We ran r2SCAN with spin–orbit coupling on NbS (#187) (crystal structure from r2SCAN) and found that its specific Sharvin conductance, (0001) plane is 1.07 ×10¹⁵ S/m², its specific Sharvin conductance, (10-10) plane is 0.812 ×10¹⁵ S/m², its specific Sharvin conductance, (11-20) plane is 0.815 ×10¹⁵ S/m² and its specific Sharvin conductance, (10-11) plane is 0.940 ×10¹⁵ S/m².

When Rh3Se8 (R-3) (r2SCAN structure) is calculated with r2SCAN with spin–orbit coupling, the specific Sharvin conductance, (0001) plane is 0.0839 ×10¹⁵ S/m², the specific Sharvin conductance, (10-10) plane is 0.249 ×10¹⁵ S/m², the specific Sharvin conductance, (11-20) plane is 0.246 ×10¹⁵ S/m² and the specific Sharvin conductance, (10-11) plane is 0.209 ×10¹⁵ S/m².

When FeB-type YPt (Pnma) (r2SCAN structure, axes b < c < a) is calculated with r2SCAN with spin–orbit coupling, the specific Sharvin conductance, (001) plane is 0.304 ×10¹⁵ S/m², the specific Sharvin conductance, (100) plane is 0.432 ×10¹⁵ S/m², the specific Sharvin conductance, (010) plane is 0.456 ×10¹⁵ S/m², the specific Sharvin conductance, (110) plane is 0.458 ×10¹⁵ S/m², the specific Sharvin conductance, (101) plane is 0.362 ×10¹⁵ S/m² and the specific Sharvin conductance, (011) plane is 0.396 ×10¹⁵ S/m².

We ran r2SCAN with spin–orbit coupling on Heusler Pd2ScAl (remark: not checked against measurements; the lattice has imaginary phonons at 295 K in one or more functionals) and found that its specific Sharvin conductance, (001) plane is 0.669 ×10¹⁵ S/m², its specific Sharvin conductance, (110) plane is 0.771 ×10¹⁵ S/m², its specific Sharvin conductance, (111) plane is 0.838 ×10¹⁵ S/m² and its average Sharvin conductance per unit area over all plane orientations is 0.767 ×10¹⁵ S/m².

We ran r2SCAN on V2H (#141) (crystal structure from r2SCAN) and found that its specific Sharvin conductance, (001) plane is 0.822 ×10¹⁵ S/m², its specific Sharvin conductance, (100) plane is 1.06 ×10¹⁵ S/m², its specific Sharvin conductance, (110) plane is 1.02 ×10¹⁵ S/m², its specific Sharvin conductance, (101) plane is 0.955 ×10¹⁵ S/m² and its specific Sharvin conductance, (111) plane is 0.986 ×10¹⁵ S/m².

We ran PBEsol on NbGe2 (P6222) (r2SCAN structure) and found that its specific Sharvin conductance, (0001) plane is 0.405 ×10¹⁵ S/m², its specific Sharvin conductance, (10-10) plane is 0.415 ×10¹⁵ S/m², its specific Sharvin conductance, (11-20) plane is 0.428 ×10¹⁵ S/m² and its specific Sharvin conductance, (10-11) plane is 0.434 ×10¹⁵ S/m².

We ran r2SCAN with spin–orbit coupling on WBe12 (#139) (crystal structure from r2SCAN) and found that its specific Sharvin conductance, (001) plane is 0.376 ×10¹⁵ S/m², its specific Sharvin conductance, (100) plane is 0.256 ×10¹⁵ S/m², its specific Sharvin conductance, (110) plane is 0.270 ×10¹⁵ S/m², its specific Sharvin conductance, (101) plane is 0.351 ×10¹⁵ S/m² and its specific Sharvin conductance, (111) plane is 0.336 ×10¹⁵ S/m².

We ran r2SCAN on VIr3 (Pm-3m) (r2SCAN structure) and found that its specific Sharvin conductance, (001) plane is 0.714 ×10¹⁵ S/m², its specific Sharvin conductance, (110) plane is 0.689 ×10¹⁵ S/m² and its specific Sharvin conductance, (111) plane is 0.704 ×10¹⁵ S/m².